Relaxed structures from a DFT study of an O vacancy near the interface of HfO2 on GaN(0001)

They can include metastable forms and reference structures, such as a clean host or a free molecule. Learned potentials proposed many of the starting structures, and made any amorphous part.

A reaction's end (Ga75H5Hf36N75O72, charge +1), relaxed in r2SCAN:
263
Lattice="11.4785 0 0 -0.4415 11.47 0 0.3635 -0.1144 23.3649" pbc="T T T"
N 6.721 0.426 0.076
N 8.968 2.604 0.075
N 5.784 3.37 0.061
N 2.573 3.981 0.116
N 10.995 4.731 0.139
N 4.893 6.395 0.122
N 1.831 7.022 0.147
N 10.252 7.877 0.08
N 0.997 10.248 0.108
N 0.575 1.593 0.174
N 7.002 8.64 0.2
N 4.163 9.349 0.199
N 8.016 5.638 0.262
N 9.332 10.93 0.313
N 3.675 0.975 0.382
Ga 4.391 4.571 0.709
Ga 0.547 8.431 0.714
Ga 8.819 9.084 0.718
Ga 8.484 0.849 0.781
Ga 10.746 2.915 0.828
Ga 7.548 3.788 0.771
Ga 1.263 5.258 0.82
Ga 9.84 6.111 0.82
Ga 5.839 10.089 0.841
Ga 2.8 10.595 0.776
Ga 5.4 1.628 0.878
Ga 2.247 2.194 0.907
Ga 6.638 6.861 0.947
Ga 3.561 7.615 0.902
Ga -0.339 11.394 0.982
N 8.464 0.768 2.748
N 7.572 3.82 2.745
N 4.442 4.579 2.712
N 0.504 8.397 2.707
N 8.876 9.142 2.717
N 5.377 1.546 2.809
N 2.263 2.262 2.835
N 10.673 3.01 2.789
N 1.352 5.322 2.77
N 9.773 6.107 2.773
N 6.661 6.862 2.847
N 3.571 7.628 2.822
N 5.819 9.981 2.793
N 2.722 10.669 2.761
N -0.382 11.42 2.878
Ga 6.709 0.278 3.433
Ga 3.606 0.982 3.41
Ga 8.894 2.541 3.41
Ga 5.794 3.342 3.396
Ga 2.696 4.064 3.406
Ga 11.075 4.808 3.419
Ga 8.015 5.592 3.427
Ga 4.884 6.338 3.428
Ga 1.788 7.112 3.404
Ga 10.213 7.9 3.386
Ga 7.125 8.673 3.413
Ga 4.052 9.426 3.412
Ga 0.972 10.145 3.428
Ga 9.301 10.918 3.413
Ga 0.496 1.753 3.467
N 6.691 0.245 5.377
N 3.589 0.996 5.36
N 0.48 1.768 5.405
N 8.883 2.536 5.374
N 5.794 3.32 5.352
N 2.692 4.072 5.363
N 11.071 4.826 5.382
N 7.998 5.601 5.379
N 4.898 6.363 5.374
N 1.796 7.121 5.364
N 10.197 7.894 5.357
N 7.117 8.657 5.37
N 4.036 9.414 5.367
N 0.938 10.166 5.381
N 9.309 10.934 5.369
Ga 11.519 -0.027 6.001
Ga 8.45 0.749 6.021
Ga 5.36 1.521 5.97
Ga 2.26 2.275 5.979
Ga 10.64 3.048 6.038
Ga 7.562 3.816 6.003
Ga 4.461 4.581 5.99
Ga 1.359 5.34 6.006
Ga 9.758 6.115 6.019
Ga 6.666 6.879 6.009
Ga 3.566 7.636 5.996
Ga 0.475 8.389 6.018
Ga 8.874 9.159 6.03
Ga 5.796 9.927 6.011
Ga 2.707 10.681 5.998
N 5.362 1.508 7.912
N 2.252 2.275 7.924
N 4.464 4.584 7.934
N 2.694 10.684 7.947
N 11.51 -0.009 7.957
N 8.447 0.74 7.979
N 10.641 3.052 8.014
N 7.565 3.817 7.959
N 1.349 5.344 7.973
N 9.739 6.116 7.987
N 6.654 6.888 7.974
N 3.552 7.637 7.957
N 0.459 8.393 7.977
N 8.863 9.168 7.994
N 5.783 9.92 7.967
Ga 3.594 1.011 8.529
Ga 5.786 3.29 8.531
Ga 2.698 4.056 8.53
Ga 6.67 0.232 8.584
Ga 0.506 1.758 8.597
Ga 8.862 2.521 8.605
Ga 11.058 4.856 8.631
Ga 7.967 5.61 8.612
Ga 4.883 6.373 8.585
Ga 1.792 7.132 8.6
Ga 4.017 9.415 8.594
Ga 0.916 10.191 8.563
Ga 9.327 10.94 8.65
Ga 10.17 7.895 8.651
Ga 7.102 8.665 8.655
N 6.673 0.226 10.536
N 3.611 1.019 10.455
N 5.782 3.28 10.459
N 2.718 4.046 10.466
N 4.847 6.378 10.547
N 0.907 10.206 10.501
N 0.532 1.769 10.579
N 8.85 2.507 10.592
N 11.049 4.867 10.639
N 7.924 5.613 10.58
N 1.764 7.128 10.586
N 10.156 7.899 10.613
N 7.081 8.681 10.629
N 3.997 9.417 10.559
N 9.344 10.948 10.621
Ga 5.361 1.519 11.137
Ga 2.337 2.278 11.119
Ga 10.645 3.039 11.078
Ga 7.498 3.808 11.102
Ga 4.479 4.555 11.072
Ga 1.409 5.286 11.099
Ga 0.44 8.46 11.123
Ga 2.677 10.73 11.071
Ga 8.413 0.686 11.188
Ga 6.602 6.907 11.207
Ga 3.529 7.65 11.192
Ga 5.739 9.967 11.235
Ga 11.551 -0.02 11.258
Ga 9.667 6.141 11.3
Ga 8.854 9.173 11.368
O 5.327 1.389 12.943
O 10.588 2.795 12.935
O 4.714 4.405 12.912
O 1.919 5.238 12.911
H 8.839 9.264 12.918
O 2.511 11.021 12.863
O 2.482 2.391 13.024
O 7.424 3.701 12.988
O 0.633 8.634 13.002
O 0.329 0.044 13.136
O 8.304 0.63 13.127
O 9.242 6.284 13.079
O 6.167 6.937 13.084
O 3.38 7.779 13.106
O 5.56 10.024 13.112
Hf 8.79 2.53 13.882
Hf 1.492 7.008 13.862
Hf 0.656 1.875 13.998
Hf 5.095 8.329 14.133
Hf 3.948 0.818 14.152
Hf 3.222 4.226 14.246
Hf 6.28 5.139 14.156
Hf 1.266 10.175 14.343
O 11.407 6.002 14.73
Hf 6.985 11.167 14.725
O 6.858 9.09 14.944
Hf 9.378 6.172 15.011
O 1.92 0.769 15.145
O 9.082 4.08 15.081
O 3.179 10.391 15.119
O 1.432 3.352 15.244
O 10.498 1.78 15.379
O 3.995 2.547 15.423
O 2.472 5.878 15.354
O 5.606 0.427 15.544
O 1.498 8.248 15.475
O 7.823 1.725 15.567
O 7.378 6.345 15.574
O -0.112 10.132 15.82
O 6.196 4.086 15.864
O 8.595 10.732 15.932
H 4.623 5.477 16.077
O 4.339 8.367 16.088
O 9.673 7.941 16.229
Hf 0.675 4.939 16.326
Hf 10.775 0.166 16.698
Hf 6.021 2.234 16.73
Hf 7.821 8.823 16.657
Hf 9.383 3.089 16.929
O 9.912 5.279 16.915
Hf 2.917 7.202 16.918
Hf 4.236 10.422 16.858
Hf 2.557 2.22 17.009
O 4.638 5.78 17.069
O 6.265 10.183 17.131
Hf -0.039 8.567 17.2
O 2.389 4.34 17.364
Hf 6.797 5.407 17.488
O 0.741 6.591 17.498
O 0.89 1.222 17.567
O 3.588 0.524 17.665
O 7.595 3.404 17.702
O 11.364 3.631 17.65
O 6.927 7.477 17.918
O 2.024 8.922 17.853
O 9.865 1.403 18.083
O 4.466 2.886 18.054
O 10.668 10.194 18.229
O 6.111 0.91 18.339
O 8.208 9.579 18.67
O 4.442 9.803 18.824
Hf 3.668 4.737 18.868
Hf 10.391 5.57 18.886
O 8.399 5.751 18.933
O 3.235 6.784 18.904
O 10.391 7.617 19.105
Hf 11.583 2.256 19.213
O 5.756 4.968 19.197
Hf 6.383 10.577 19.184
O 2.316 2.617 19.3
Hf 4.316 1.223 19.584
O 10.072 3.66 19.666
Hf 7.927 7.613 19.72
Hf 2.872 8.902 19.683
Hf 9.653 10.502 19.96
O 8.348 0.174 20.435
O 11.387 0.61 20.387
O 1.729 5.027 20.372
O 6.439 8.925 20.449
O 2.345 10.675 20.352
O 5.563 2.545 20.623
O 5.693 0.088 20.73
O 1.368 7.773 20.79
O 9.058 8.762 21.008
Hf 6.177 4.454 21.098
O 4.023 4.705 21.052
O 10.199 5.856 21.081
O 4.001 7.869 21.118
O 6.919 6.477 21.191
O 11.221 9.846 21.183
O 0.304 2.963 21.266
O 7.94 3.419 21.265
Hf 10.856 7.834 21.291
O 2.986 1.452 21.357
Hf 7.076 1.358 21.49
Hf 2.254 3.316 21.456
Hf 2.689 6.429 21.487
Hf 1.47 -0.085 21.629
Hf 10.005 3.893 21.692
Hf 5.794 8.031 22.085
H 8.265 5.759 22.637
H 3.999 0.95 22.727
H 9.786 10.834 22.666

A reaction's end (Ga75H5Hf36N75O72, charge +1), relaxed in r2SCAN:
263
Lattice="11.4785 0 0 -0.4415 11.47 0 0.3635 -0.1144 23.3649" pbc="T T T"
N 6.715 0.429 0.076
N 8.944 2.608 0.076
N 5.768 3.397 0.074
N 2.561 3.99 0.108
N 10.97 4.726 0.142
N 4.876 6.4 0.134
N 10.253 7.872 0.082
N 0.997 10.256 0.11
N 0.573 1.608 0.172
N 1.83 7.03 0.165
N 7.005 8.647 0.205
N 4.157 9.355 0.213
N 8.003 5.645 0.268
N 9.329 10.936 0.318
N 3.665 0.988 0.368
Ga 4.365 4.583 0.731
Ga 0.545 8.436 0.71
Ga 8.826 9.082 0.718
Ga 8.48 0.852 0.787
Ga 10.728 2.918 0.823
Ga 7.539 3.798 0.783
Ga 1.247 5.263 0.813
Ga 9.83 6.114 0.823
Ga 5.84 10.091 0.849
Ga 2.795 10.607 0.777
Ga 5.389 1.641 0.867
Ga 2.243 2.211 0.903
Ga 6.631 6.868 0.949
Ga 3.545 7.618 0.916
Ga -0.338 11.404 0.975
N 4.433 4.585 2.727
N 0.502 8.402 2.711
N 8.876 9.145 2.72
N 8.458 0.771 2.752
N 5.372 1.552 2.801
N 2.26 2.268 2.836
N 10.666 3.011 2.792
N 7.565 3.824 2.753
N 1.344 5.324 2.771
N 9.767 6.11 2.78
N 3.566 7.633 2.835
N 5.816 9.986 2.799
N 2.721 10.678 2.764
N 6.656 6.867 2.852
N -0.383 11.426 2.875
Ga 6.702 0.285 3.434
Ga 3.602 0.99 3.412
Ga 8.89 2.544 3.414
Ga 5.787 3.345 3.399
Ga 2.686 4.069 3.411
Ga 11.07 4.809 3.419
Ga 8.011 5.597 3.432
Ga 4.88 6.345 3.436
Ga 1.782 7.114 3.407
Ga 10.213 7.903 3.385
Ga 7.125 8.677 3.414
Ga 4.048 9.432 3.415
Ga 0.97 10.15 3.428
Ga 9.301 10.921 3.411
Ga 0.493 1.756 3.466
N 6.687 0.251 5.379
N 3.59 1 5.367
N 0.481 1.769 5.407
N 8.88 2.537 5.38
N 5.792 3.32 5.356
N 2.691 4.073 5.371
N 11.073 4.825 5.384
N 7.996 5.601 5.386
N 4.898 6.365 5.382
N 1.796 7.119 5.371
N 10.199 7.895 5.358
N 7.118 8.661 5.373
N 4.035 9.416 5.371
N 0.939 10.168 5.384
N 9.309 10.937 5.369
Ga 11.519 -0.026 6.001
Ga 8.447 0.748 6.021
Ga 5.358 1.525 5.981
Ga 2.259 2.277 5.985
Ga 10.64 3.048 6.036
Ga 7.557 3.815 6.008
Ga 4.461 4.582 5.993
Ga 1.359 5.338 6.013
Ga 9.762 6.116 6.014
Ga 6.667 6.883 6.01
Ga 3.566 7.639 5.999
Ga 0.476 8.389 6.02
Ga 8.878 9.16 6.027
Ga 5.795 9.933 6.009
Ga 2.707 10.684 6
N 5.363 1.514 7.929
N 2.255 2.278 7.935
N 4.469 4.584 7.937
N 11.513 -0.012 7.958
N 8.444 0.734 7.98
N 10.641 3.049 8.013
N 7.559 3.811 7.968
N 1.356 5.336 7.985
N 9.75 6.113 7.98
N 6.66 6.891 7.975
N 3.559 7.638 7.964
N 0.464 8.386 7.981
N 8.874 9.165 7.991
N 5.784 9.927 7.964
N 2.697 10.683 7.951
Ga 3.595 1.008 8.536
Ga 2.713 4.056 8.544
Ga 6.668 0.233 8.596
Ga 0.505 1.756 8.594
Ga 8.863 2.514 8.599
Ga 5.779 3.296 8.557
Ga 11.06 4.85 8.632
Ga 7.98 5.609 8.595
Ga 4.889 6.368 8.583
Ga 1.8 7.126 8.602
Ga 7.108 8.678 8.642
Ga 4.025 9.417 8.599
Ga 0.919 10.185 8.563
Ga 9.328 10.938 8.647
Ga 10.174 7.888 8.655
N 3.608 1.014 10.463
N 5.773 3.294 10.501
N 2.751 4.045 10.488
N 4.867 6.375 10.546
N 0.911 10.191 10.501
N 6.666 0.231 10.553
N 0.531 1.762 10.578
N 8.853 2.494 10.583
N 11.052 4.855 10.642
N 7.948 5.607 10.555
N 1.782 7.113 10.59
N 10.163 7.883 10.622
N 7.094 8.704 10.606
N 4.01 9.42 10.567
N 9.343 10.945 10.618
Ga 2.331 2.274 11.103
Ga 10.642 3.029 11.083
Ga 7.518 3.806 11.074
Ga 4.498 4.581 11.145
Ga 1.41 5.271 11.091
Ga 6.639 6.92 11.143
Ga 0.452 8.439 11.123
Ga 2.679 10.721 11.074
Ga 11.552 -0.034 11.245
Ga 8.411 0.679 11.197
Ga 5.353 1.517 11.159
Ga 3.553 7.65 11.179
Ga 9.671 6.127 11.318
Ga 5.749 9.968 11.27
Ga 8.861 9.169 11.363
O 10.568 2.766 12.936
O 1.906 5.162 12.902
H 8.854 9.246 12.913
O 2.506 11.002 12.866
O 5.27 1.43 12.964
O 2.443 2.404 13.022
O 7.473 3.719 12.958
O 6.337 6.952 12.994
O 0.677 8.573 12.992
O 0.31 0.003 13.123
O 8.275 0.621 13.135
O 4.728 4.521 13.052
O 9.222 6.21 13.107
O 3.455 7.729 13.088
O 5.602 10.019 13.15
Hf 8.781 2.495 13.904
Hf 1.592 6.968 13.856
Hf 0.607 1.813 14.011
Hf 6.478 5.195 14.113
Hf 3.934 0.761 14.189
Hf 3.141 4.065 14.207
Hf 5.174 8.212 14.156
Hf 1.263 10.122 14.338
O 0.013 5.956 14.715
Hf 6.946 11.11 14.734
H 5.067 6.328 14.822
O 6.907 9.021 14.939
Hf 9.496 6.168 15.042
O 1.903 0.739 15.128
O 9.019 4.082 15.089
O 3.142 10.362 15.139
O 1.41 3.308 15.228
O 2.622 5.784 15.289
O 10.46 1.756 15.368
O 1.542 8.202 15.445
O 3.943 2.494 15.452
O 5.573 0.401 15.553
O 7.777 1.709 15.563
O 7.499 6.329 15.606
O 5.999 4.141 15.736
O -0.09 10.105 15.819
O 8.595 10.696 15.918
O 4.365 8.348 16.087
O 9.734 7.918 16.258
Hf 0.724 4.896 16.35
Hf 10.757 0.114 16.71
Hf 5.99 2.239 16.712
Hf 7.859 8.784 16.66
Hf 9.372 3.086 16.93
O 10.041 5.252 16.893
Hf 3.018 7.08 16.935
Hf 4.203 10.354 16.868
Hf 2.519 2.181 17.079
O 6.264 10.178 17.081
Hf 0.069 8.537 17.203
O 4.661 5.816 17.266
O 2.433 4.326 17.365
Hf 6.667 5.462 17.416
O 0.882 6.588 17.403
O 0.87 1.138 17.579
O 7.527 3.467 17.568
O 11.398 3.524 17.585
O 3.576 0.493 17.71
O 2.145 8.916 17.806
O 6.845 7.507 17.911
O 9.809 1.383 18.05
O 4.433 2.821 18.101
O 10.667 10.151 18.217
O 6.15 0.925 18.334
O 8.205 9.545 18.654
Hf 3.826 4.736 18.808
O 8.42 5.844 18.822
O 4.479 9.805 18.842
Hf 10.363 5.602 18.893
O 3.105 6.72 19.012
O 10.688 7.599 19.092
Hf 6.408 10.576 19.137
Hf 11.529 2.23 19.208
O 5.869 4.859 19.248
O 2.126 2.708 19.316
Hf 4.335 1.129 19.638
O 10.045 3.682 19.617
Hf 7.811 7.587 19.75
Hf 2.894 8.873 19.686
Hf 9.666 10.45 19.951
O 11.419 0.539 20.331
O 2.379 10.676 20.344
O 8.378 0.145 20.43
O 6.437 8.956 20.481
O 5.728 0.046 20.723
O 5.547 2.489 20.692
O 1.396 5.124 20.755
O 1.42 7.89 20.877
O 9.083 8.666 20.919
O 3.919 4.681 20.959
O 10.067 5.873 21.065
O 4.034 7.872 21.099
Hf 6.142 4.392 21.171
O 6.854 6.456 21.199
O 11.175 9.83 21.245
O 2.963 1.469 21.314
O 11.665 2.861 21.274
O 7.924 3.4 21.261
Hf 10.897 7.793 21.275
Hf 2.133 3.332 21.449
Hf 7.107 1.322 21.49
Hf 2.671 6.424 21.494
Hf 1.477 -0.106 21.606
Hf 9.977 3.903 21.676
Hf 5.762 8.045 22.105
H 8.267 5.766 22.642
H 3.979 0.974 22.714
H 9.792 10.84 22.671

A reaction's end (Ga75H5Hf36N75O72, charge +1), relaxed in HSE06:
263
Lattice="11.4785 0 0 -0.4415 11.47 0 0.3635 -0.1144 23.3649" pbc="T T T"
N 6.718 0.439 0.084
N 8.95 2.615 0.09
N 5.771 3.406 0.081
N 2.567 3.999 0.114
N 4.875 6.417 0.148
N 10.254 7.877 0.084
N 0.996 10.263 0.119
N 0.576 1.618 0.192
N 10.972 4.728 0.156
N 1.833 7.035 0.186
N 7.006 8.655 0.212
N 4.159 9.362 0.225
N 8.003 5.652 0.276
N 9.332 10.943 0.328
N 3.665 0.997 0.372
Ga 4.37 4.593 0.735
Ga 0.543 8.442 0.715
Ga 8.831 9.089 0.724
Ga 8.484 0.858 0.795
Ga 10.732 2.923 0.84
Ga 7.542 3.805 0.786
Ga 1.249 5.265 0.823
Ga 9.831 6.12 0.827
Ga 2.793 10.617 0.783
Ga 5.389 1.649 0.87
Ga 2.246 2.219 0.912
Ga 3.546 7.629 0.933
Ga 5.843 10.099 0.856
Ga 6.635 6.877 0.956
Ga -0.334 11.413 0.983
N 4.436 4.593 2.73
N 0.504 8.409 2.716
N 8.878 9.152 2.725
N 8.461 0.778 2.758
N 5.374 1.559 2.804
N 2.264 2.276 2.843
N 10.668 3.017 2.802
N 7.567 3.831 2.757
N 1.347 5.33 2.778
N 9.77 6.116 2.783
N 3.569 7.642 2.846
N 5.819 9.994 2.803
N 2.723 10.685 2.769
N 6.659 6.874 2.857
N -0.38 11.433 2.882
Ga 6.704 0.293 3.435
Ga 3.606 0.998 3.414
Ga 8.891 2.551 3.417
Ga 5.79 3.352 3.4
Ga 2.69 4.077 3.415
Ga 11.072 4.816 3.422
Ga 8.013 5.603 3.433
Ga 4.883 6.352 3.439
Ga 1.783 7.12 3.409
Ga 10.215 7.909 3.386
Ga 7.127 8.685 3.415
Ga 4.051 9.44 3.418
Ga 0.972 10.156 3.429
Ga 9.305 10.928 3.412
Ga 0.497 1.762 3.469
N 6.69 0.259 5.379
N 3.594 1.007 5.367
N 0.486 1.776 5.409
N 8.883 2.544 5.381
N 5.795 3.327 5.356
N 2.695 4.081 5.372
N 11.077 4.832 5.385
N 8 5.607 5.385
N 4.902 6.371 5.383
N 1.8 7.126 5.372
N 10.203 7.902 5.357
N 7.121 8.668 5.373
N 4.038 9.424 5.372
N 0.943 10.174 5.384
N 9.312 10.944 5.369
Ga 11.523 -0.02 5.996
Ga 8.45 0.755 6.017
Ga 5.362 1.533 5.979
Ga 2.264 2.284 5.982
Ga 10.643 3.055 6.032
Ga 7.56 3.822 6.005
Ga 4.465 4.588 5.991
Ga 1.363 5.346 6.01
Ga 9.765 6.123 6.011
Ga 6.671 6.89 6.007
Ga 3.57 7.646 5.996
Ga 0.48 8.396 6.016
Ga 8.881 9.167 6.023
Ga 5.799 9.94 6.006
Ga 2.711 10.691 5.998
N 5.367 1.522 7.926
N 2.26 2.284 7.93
N 4.473 4.59 7.935
N 2.702 10.69 7.947
N 11.518 -0.006 7.951
N 8.447 0.742 7.975
N 10.644 3.056 8.008
N 7.563 3.819 7.965
N 1.36 5.343 7.981
N 9.754 6.12 7.975
N 6.665 6.897 7.971
N 3.564 7.645 7.959
N 0.469 8.394 7.975
N 8.878 9.172 7.984
N 5.788 9.934 7.96
Ga 3.599 1.015 8.529
Ga 2.716 4.063 8.536
Ga 6.672 0.24 8.588
Ga 0.509 1.762 8.582
Ga 8.867 2.521 8.59
Ga 5.784 3.303 8.553
Ga 11.065 4.857 8.623
Ga 7.985 5.617 8.589
Ga 4.893 6.375 8.576
Ga 1.805 7.134 8.594
Ga 10.18 7.896 8.643
Ga 7.112 8.684 8.633
Ga 4.029 9.424 8.593
Ga 0.924 10.192 8.554
Ga 9.332 10.945 8.636
N 6.67 0.237 10.543
N 3.611 1.021 10.456
N 5.778 3.3 10.497
N 2.753 4.051 10.479
N 7.955 5.615 10.548
N 4.871 6.381 10.537
N 0.918 10.198 10.491
N 0.535 1.768 10.563
N 8.855 2.502 10.573
N 11.058 4.859 10.628
N 1.789 7.12 10.579
N 10.173 7.891 10.607
N 7.097 8.707 10.594
N 4.015 9.427 10.559
N 9.349 10.954 10.604
Ga 2.332 2.28 11.087
Ga 10.647 3.034 11.066
Ga 7.524 3.815 11.065
Ga 4.499 4.587 11.131
Ga 1.414 5.28 11.076
Ga 6.643 6.924 11.133
Ga 0.46 8.446 11.111
Ga 2.683 10.728 11.066
Ga 11.557 -0.027 11.23
Ga 8.417 0.685 11.18
Ga 5.356 1.522 11.151
Ga 3.559 7.656 11.171
Ga 9.682 6.136 11.303
Ga 8.868 9.175 11.34
Ga 5.755 9.973 11.256
O 10.571 2.753 12.915
O 1.898 5.176 12.889
H 8.859 9.255 12.895
O 2.513 11.005 12.859
O 5.266 1.427 12.954
O 2.43 2.414 13.007
O 7.486 3.737 12.954
O 4.712 4.522 13.039
O 6.34 6.944 12.985
O 0.692 8.577 12.978
O 0.318 0.009 13.106
O 8.281 0.629 13.118
O 9.266 6.228 13.093
O 3.467 7.733 13.079
O 5.624 10.018 13.138
Hf 8.789 2.499 13.89
Hf 1.6 6.977 13.852
Hf 0.608 1.816 13.998
Hf 6.452 5.186 14.098
Hf 5.19 8.216 14.145
Hf 3.934 0.765 14.185
Hf 3.121 4.067 14.191
Hf 1.265 10.132 14.325
O 0.024 5.972 14.723
Hf 6.947 11.121 14.71
H 5.059 6.337 14.824
O 6.912 9.034 14.944
Hf 9.503 6.172 15.026
O 1.9 0.743 15.111
O 9.086 4.072 15.075
O 3.137 10.385 15.139
O 1.403 3.316 15.218
O 2.625 5.786 15.278
O 10.464 1.75 15.356
O 3.932 2.495 15.438
O 1.549 8.22 15.43
O 5.579 0.404 15.545
O 7.774 1.718 15.535
O 7.503 6.278 15.571
O 5.985 4.134 15.727
O -0.087 10.109 15.813
O 8.591 10.72 15.915
O 4.366 8.364 16.065
O 9.728 7.924 16.248
Hf 0.73 4.906 16.349
Hf 10.773 0.121 16.706
Hf 6.003 2.244 16.701
Hf 7.876 8.833 16.665
Hf 9.391 3.092 16.911
O 10.042 5.27 16.895
Hf 3.027 7.089 16.921
Hf 4.201 10.357 16.865
Hf 2.533 2.191 17.073
O 6.256 10.183 17.093
Hf 0.077 8.533 17.186
O 4.667 5.825 17.262
O 2.44 4.324 17.356
Hf 6.671 5.464 17.395
O 0.918 6.604 17.368
O 7.541 3.475 17.539
O 0.876 1.157 17.571
O 11.392 3.546 17.596
O 3.581 0.506 17.709
O 2.155 8.915 17.799
O 6.874 7.505 17.874
O 9.825 1.396 18.037
O 4.44 2.828 18.091
O 10.65 10.142 18.202
O 6.148 0.934 18.331
O 8.188 9.555 18.662
Hf 3.832 4.748 18.801
O 8.403 5.844 18.843
O 4.468 9.817 18.842
Hf 10.332 5.592 18.903
O 3.111 6.722 19.002
O 10.734 7.574 19.084
Hf 6.395 10.586 19.145
Hf 11.537 2.232 19.206
O 5.875 4.861 19.234
O 2.139 2.718 19.32
Hf 4.351 1.152 19.623
O 10.055 3.676 19.636
Hf 7.773 7.596 19.742
Hf 2.895 8.854 19.685
Hf 9.663 10.447 19.945
O 11.424 0.53 20.315
O 8.378 0.145 20.433
O 2.356 10.637 20.356
O 6.421 8.958 20.484
O 5.733 0.063 20.718
O 5.562 2.497 20.688
O 1.42 5.114 20.801
O 1.43 7.875 20.893
O 9.088 8.639 20.879
O 3.939 4.684 20.954
O 10.086 5.862 21.071
O 4.035 7.867 21.107
Hf 6.153 4.396 21.154
O 6.84 6.463 21.206
O 2.966 1.448 21.306
O 11.68 2.848 21.276
O 7.933 3.396 21.276
Hf 10.903 7.786 21.264
O 11.154 9.827 21.253
Hf 2.147 3.323 21.45
Hf 7.114 1.329 21.492
Hf 2.683 6.42 21.525
Hf 1.035 11.352 21.599
Hf 9.997 3.895 21.689
Hf 5.756 8.05 22.121
H 3.969 0.982 22.72
H 8.267 5.77 22.651
H 9.801 10.842 22.685
